Computed values

Formula & System & Method & Remark & Result \\
\hline
O vacancy with added N near the interface of amorphous Al2O3 on β-Ga2O3(-201) & distance from interface 2 into the amorphous Al2O3: 0.7 Å & DFT (r2SCAN) & one site in one model; a metastable level in HSE06; includes a wider rearrangement of the stack; an unsure charge correction; the same calculation in HSE06 missed its lab check & (+5/+4) trap energy level above the β-Ga2O3 valence band (ET − EV) 1.04 eV \\
oxygen vacancy near the a-SiO2/β-Ga2O3(-201) interface & interface 2, depth 3.1 Å into a-SiO2, 2 silicon neighbors & hybrid DFT (HSE06) & one site in one model; a metastable level; not converged with the cell's size; this method missed its lab check & (+1/0) trap energy level above the β-Ga2O3 valence band (ET − EV) 1.66 eV; transition level below conduction band of β-Ga2O3 (+1/0) 2.53 eV; ε(+1/0) − E_VBM, a-SiO2 2.12 eV; trap depth below the conduction band of amorphous SiO2, +1/0 transition 5.35 eV \\